Simulation summary

- tetragonal SrRhGe3 (I4mm, #107), T = 300 K: r2SCAN (remark: metallic, and in good metals electrons carry most of the heat; the lattice part leaves out scattering by electrons, so may be too high) electronic thermal conductivity from the Wiedemann–Franz law at room temperature 26 W/(m K), lattice thermal conductivity κ_L in the a direction 3.6 W/(m K), lattice thermal conductivity along the b axis 3.6 W/(m K), lattice part of the thermal conductivity along c 3.4 W/(m K)
- rhombohedral Cu3NbSeS3 (R3m, #160): r2SCAN (remark: signs depend on the cell's orientation) d15 -2.9 pC/N, d22 -2.3 pC/N, d31 -1.4 pC/N, d33 2.1 pC/N